Calculated properties

At the r2SCAN level, a Zn atom (bonded to 4 O; 3.81 Å from the defect) at interstitial H (charge -1; as H on metal; nearest metals Zn at 1.7 Å, In at 1.8 Å, Zn at 2.9 Å, Ga at 3.2 Å and In at 3.4 Å) in amorphous InGaZnO$_{4}$ generated with a cooling rate of 270 K/ps (remark: such values missed their lab check; a learned potential made the glass; usually not the lowest form at this charge; includes a lasting rearrangement of the glass) shows a ⁶⁷Zn NMR quadrupolar coupling parameter C_Q of -18.6 MHz and an asymmetry parameter of the nuclear quadrupole interaction of 0.66.